PBEsol run on In4GaP2As3 (Cm), neutral In vacancy (site 4 of 4), 30-atom cell finished: average nearest-neighbor outward relaxation at the defect site = -0.285 angstrom, maximum atomic displacement in the host lattice = 0.493 angstrom